[optB88-vdW//rev-vdW-DF2] the reaction SiH3I* → SiH2I* + H* on Si-terminated ZrSi2(021) (axes c < a < b) (remark: not checked against measurements): reaction energy (each species adsorbed separately) = -1.20 eV
[r2SCAN] Si, Si(i)-Sn(Si) complex, net spin 1 μB at charge +1 and 0 μB at charge 0, in a metastable form at charge +1 (remark: one charge is never the lowest (negative U); it has rearranged away from the named sites; the pair isn't bound at some charges; such energies were too low in their lab check): vertical emission energy if radiative (electron capture at charge +1) = 0.14 eV, vertical photoionization energy (hole release from charge +1) = 0.63 eV
[PBEsol ΔSCF on r2SCAN+rVV10 geometries] clean TiN(100) surface, O atom (bonded to C, and to Ti of the surface) of intact adsorbed acetic acid, coverage 0.86 per nm² (remark: not checked against measurements): core-level O 1s binding-energy shift (relative to O bonded to C in gaseous AcOH, after adding the adsorbate-free surface's work function) = -2.70 eV
[r2SCAN] substitutional Ag on the W site in amorphous WN, mean over sites (remark: not checked against measurements; a learned potential made the glass; some hops differ from the host atom's; sites were chosen for an easy hop of the host's atom): binding energy to a neighbouring W vacancy (positive if they attract) = -0.13 eV
[r2SCAN ΔSCF] β-Si3N4 (P63/m), Hf on Si's site, charge 0, atom: N with 3 Si at 1.76 to 1.77 Å and 1 Hf at 2.85 Å, 2.8 Å from the defect (remark: such values missed their lab check): core-level N 1s binding-energy shift (relative to the same site in the perfect crystal) = 0.38 eV, core-level N 1s binding-energy shift (relative to the mean over N's sites in the perfect crystal) = 0.48 eV, initial-state part of the N 1s shift (relative to the same site in the perfect crystal) = 0.52 eV, final-state (screening) part of the N 1s shift (relative to the same site in the perfect crystal) = -0.14 eV
[r2SCAN+rVV10] amorphous Al2O3 with 7.2 F atoms/nm², Cl atom (bonded to Ti, and to Al of the surface; Cl-Ti 2.37 Å, Cl-surface Al 2.51 Å) of intact adsorbed TiCl4, coverage 0.90 per nm² (remark: one small patch, and a learned potential made the glass; the surface is metastable, as it has a lower form; partly dissociated, with a bond stretched by over 18%; a bond of the surface opens): height above the adsorbate-free surface's top heavy atom = -0.9 Å
[optB88-vdW//rev-vdW-DF2] Me-amd-covered Rh(111), 1.57 nm² cell, Me-amd: N,N'-dimethylacetamidinate (remark: not checked against measurements; a forced packing, past saturation): mean formation energy per adsorbate (4.5 per nm², against CH4(g), NH3(g) and H2(g)) = 3.94 eV
[HSE06 (relaxed in HSE06) + transition-state theory with r2SCAN prefactors] oxygen vacancy (V_O) in amorphous indium gallium zinc oxide with In:Ga:Zn = 2:3:1, 174-atom sample no. 8 (remark: a learned potential made the glass; not checked against measurements; the highest saddle's energy is only estimated; corrected for the glass's own relaxation): log10 of the defect's diffusivity in cm²/s (charge +2, at 100 °C) = -17.7, log10 of the defect's diffusivity in cm²/s (charge +2, at 200 °C) = -14.3, log10 of the defect's diffusivity in cm²/s (charge +2, at 300 °C) = -12.1, log10 of the defect's diffusivity in cm²/s (charge +2, at 400 °C) = -10.5
[rev-vdW-DF2//r2SCAN+rVV10] clean (110) facet of W, tricarbonyl(trimethylenemethane)ruthenium adsorbed on a full inhibitor layer of acetic acid (bound by AcOH → C2H3O2* + ½ H2; 7.4 per nm²), less one molecule per cell,, 1.48 nm² cell (remark: not checked against measurements): molecular adsorption energy (negative if bound) = -0.26 eV
[CCSD(T)//ωB97X-D3(BJ)] gas-phase dissociation BCl2(NHMe) → BCl2 + NHMe (remark: not checked against measurements): bond dissociation energy at 0 K = 5.61 eV
[rev-vdW-DF2] *SiF3N(CH3)2 → *N(CH3)2 + *SiF3 on the Si-terminated (112) facet of tetragonal-phase MoSi2 (remark: this method missed its lab check): activation barrier from the adsorbed reactant = 0.62 eV, energy of the transition state relative to the gas-phase reactant = -0.21 eV
[rev-vdW-DF2//r2SCAN+rVV10] clean (110) facet of Mo, reaction [C6H5N]H* + AlEt3 → [C6H5N]AlEt2* + C2H6 (AlEt3 = triethylaluminium) at a full inhibitor layer of aniline (bound by aniline → C6H6N* + ½ H2; 2.6 per nm²), 1.54 nm² cell (remark: not checked against measurements): transition-state energy (relative to the separated reactants) = 0.21 eV, activation barrier (from the adsorbed state) = 1.12 eV, reaction energy (from the separated reactants to the adsorbed products) = -1.32 eV, reaction energy (from the separated reactants to the separated products) = -1.07 eV
[r2SCAN] S at the Σ11 (113)[1-10] symmetric tilt grain boundary in fcc Ir, substituting for Ir, 1.17 solute atoms per nm²: shortest S-Ir distance = 2.31 Å, Bader charge of the S solute = -0.24 e, expansion normal to the boundary, relative to the clean one = 0.00 Å
[r2SCAN+rVV10] α-AlF3(01-12) plus one AlF3 unit, ligand transfer F* + HCOOH → HCOO* + HF, which hands HCOO to the added Al atom (originally bonded to 5 F), 1.92 nm² cell (remark: the product has a lower form): zero-point correction to the reaction energy (from the separated reactants to the separated products) = -0.08 eV
[RPA+rSE@PBEsol//r2SCAN+rVV10] AlMe3 adsorbed on amorphous SiO2 with 4.1 Si-CH3 per nm², coverage 0.69 per nm², intact (remark: not checked against measurements; one small patch, and a learned potential made the glass; counts from the monomer, though the vapour can be largely dimers; at best metastable, as a reacted form is lower in r2SCAN+rVV10): adsorption energy (negative if bound) = -0.77 eV
[PBEsol on rescaled r2SCAN geometries (VASP)] cubic BAs (F-43m), arsenic vacancy at a coherent twin boundary with (111) as the twin plane, a rotation twin, charge +1, relative to its site in the bulk on the polar fault's lower-energy side (remark: not checked against measurements; uncertain by about 0.005 eV from the potential step across the fault): site energy (1.1 Å from the fault's middle towards the cation face, in hexagonal stacking) = 0.091 eV, site energy (1.7 Å from the fault's middle towards the anion face, in cubic stacking) = 0.023 eV, site energy (4.5 Å from the fault's middle towards the anion face, in cubic stacking) = 0.006 eV